Calculated properties

monoclinic PdTi7Si16O48(110) surface in P2, monoclinic
functional: r2SCAN
γ_surf: 0.82 J m⁻²

cubic SnTe2(111) surface in Pa-3, cubic
functional: r2SCAN
γ_surf: 0.13 J m⁻²

hexagonal Ta5N6(10-12) surface in P6_3/mcm, hexagonal
functional: r2SCAN
γ_surf: 2.11 J m⁻²

orthorhombic AcHfPS2(001) surface in Pnma, orthorhombic
functional: r2SCAN+rVV10
γ_surf: 0.88 J m⁻²

hexagonal IrB(21-31) surface in P-6m2, hexagonal
functional: r2SCAN
γ_surf: 2.06 J m⁻²

monoclinic Si16C15N(100) surface in Cm, monoclinic
functional: r2SCAN
remark: may be polar
γ_surf: 2.28 J m⁻²

cubic Ba2Ga6Sn9Sb2(331) surface in F-43m, cubic
functional: r2SCAN+rVV10
remark: may be polar
γ_surf: 0.76 J m⁻²

orthorhombic Hf3O3N2(100) surface in Cmcm, orthorhombic
functional: r2SCAN
γ_surf: 1.34 J m⁻²

rhombohedral Al2Ti3Se8Br2(02-21) surface in R-3m, rhombohedral
functional: r2SCAN+rVV10
γ_surf: 0.24 J m⁻²

Ba3V2O8 in R-3m, (01-18) surface
functional: r2SCAN
γ_surf: 0.66 J m⁻²

cubic Mg3Cu2(210) surface in P4_132, cubic
functional: r2SCAN
γ_surf: 1.03 J m⁻²

tetragonal PrNi2Sb2(112) surface in P4/nmm, tetragonal, spin polarization neglected
functional: r2SCAN
γ_surf: 0.88 J m⁻²

Hg4CdSe5 in I-4m2, (100) surface
functional: r2SCAN+rVV10
γ_surf: 0.34 J m⁻²

trigonal Al2TeO6(10-12) surface in P-31m, trigonal
functional: r2SCAN
γ_surf: 1.78 J m⁻²

La5InSe4 in I4/m, (310) surface
functional: r2SCAN+rVV10
γ_surf: 0.73 J m⁻²

tetragonal MgAl2Te4(102) surface in I-42m, tetragonal
functional: r2SCAN+rVV10
γ_surf: 0.53 J m⁻²

monoclinic GaAl(NH3)Se3(001) surface in P2_1, monoclinic
functional: r2SCAN+rVV10
γ_surf: 0.22 J m⁻²

hexagonal Ba3SbBO3(10-12) surface in P6_3/mmc, hexagonal
functional: r2SCAN
γ_surf: 0.68 J m⁻²

tetragonal Zr3Te(110) surface in I-4, tetragonal
functional: r2SCAN
γ_surf: 1.31 J m⁻²

monoclinic TaW2Mo(100) surface in C2/m, monoclinic
functional: r2SCAN
γ_surf: 3.60 J m⁻²

trigonal SrVTeO6(10-12) surface in P312, trigonal
functional: r2SCAN
remark: may be polar
γ_surf: 0.64 J m⁻²

tetragonal MnPdHg(110) surface in I4mm, tetragonal
functional: r2SCAN
γ_surf: 0.99 J m⁻²

monoclinic BiAs3O9(110) surface in Cc, monoclinic
functional: r2SCAN
γ_surf: 0.65 J m⁻²

tetragonal BaCu4O4(212) surface in P4/nbm, tetragonal
functional: r2SCAN
γ_surf: 0.64 J m⁻²

orthorhombic ZrTi4N6(130) surface in Cmcm, orthorhombic
functional: r2SCAN
γ_surf: 1.61 J m⁻²

triclinic Li4TeO5(21-1) surface in P-1, triclinic
functional: r2SCAN
γ_surf: 0.88 J m⁻²

CsSc4GeO2Te2 in P4/mmm, (001) surface
functional: r2SCAN
γ_surf: 0.26 J m⁻²

rhombohedral Ga3Al4SbAs6(01-12) surface in R3, rhombohedral
functional: r2SCAN
γ_surf: 0.86 J m⁻²

orthorhombic MgSiN2 in Pna21, (210) surface
functional: LDA
remark: may be polar
γ_surf: 2.42 J m⁻²

lambda-Ta2O5(120) surface in Pbam, orthorhombic
functional: r2SCAN
γ_surf: 0.94 J m⁻²

orthorhombic MgAlGe(101) surface in Pnma, orthorhombic
functional: r2SCAN
γ_surf: 0.66 J m⁻²

NiRuP6 in C2/m, (10-1) surface, no spin
functional: r2SCAN
γ_surf: 1.18 J m⁻²